DFT results

| crystal | case | functional | remark | solute segregation energy, referenced to a substitutional site in bulk RhAl (negative values favour segregation) [eV] |
|---|---|---|---|---|
| Al substituting for Rh at the Σ3 (112)[1-10] symmetric tilt grain boundary in CsCl-type RhAl | substituting on the most open Rh site, one antisite atom per 0.87 nm² | r2SCAN meta-GGA | not checked against measurements | -0.59 |